First-principles data

Ba-Pt compound Ba3Pt (Cmcm) | r²SCAN+rVV10 | permittivity at 633 nm (ε1): -4.8 | permittivity at 633 nm (ε2): 9.8
zirconium zinc telluride (Zr6ZnTe2) (P-62m) | r2SCAN | permittivity at 633 nm (ε1): 1.1 | permittivity at 633 nm (ε2): 22
Ca4La2Sb3O2 (I4/mmm) | r²SCAN+rVV10 | permittivity at 633 nm (ε1): 10 | permittivity at 633 nm (ε2): 2.5
Ni5GeP (P4/mmm) | r2SCAN | permittivity at 633 nm (ε1): -6.3 | permittivity at 633 nm (ε2): 19